Computed values

Crystal & Symmetry & Functional & Result \\
\hline
LaS$_3$Sb & Pnma & r2SCAN & ρ 4.73 g cm⁻³; cohesive energy per atom 4.45 eV per atom \\
ullmannite-type IrSbSe & - & r2SCAN+rVV10 & net spin moment 0.00 μB per atom \\
senarmontite (antimony trioxide) & - & r2SCAN & highest hole effective mass in any crystal direction 4.38 m_e; energy separation between the highest and second-highest valence bands at the VBM k-point 0.18 eV; closest approach in energy of the next band to the lowest conduction band in the vicinity of the CBM 0.00 eV; smallest energy separation to the next band among states near the valence band maximum 0.00 eV; magnitude of the exchange splitting of the conduction band edge 0.00 eV; depth of the highest opposite-spin valence state below the valence band maximum 0.00 eV \\
BeIn2Te4 & I-42m & r2SCAN+rVV10 & mean atomic volume 32.2 Å³ per atom \\